DFT results

| formula | symmetry | case | functional | remark | result |
|---|---|---|---|---|---|
| AlCo4Cu4Ga2InTi4 | I-42m | - | PET-OMat-S (machine-learned potential) | - | formation enthalpy -0.31 eV per atom |
| B2 AlCo | Pm-3m | B-for-Al substitution, 3.12% B | v2-sregTM | doubtful: the k-mesh, or the interpolation on it, may be too coarse | electronic density of states near the Fermi level (within about 0.4 eV) 0.454 states/eV per atom |
| NbNi12Ta3 | Immm | - | MACE-MPA-0 (machine-learned potential) | - | polycrystalline transverse sound velocity 2.998 km/s; Debye characteristic temperature from elastic data 429.9 K |
| Hf3ZrC2N2 | R3m | B substituting for C (next to 3 Hf and 3 Zr), 1 in 8 | SevenNet-l3i5 (machine-learned potential) | - | ΔE_sub 0.84 eV |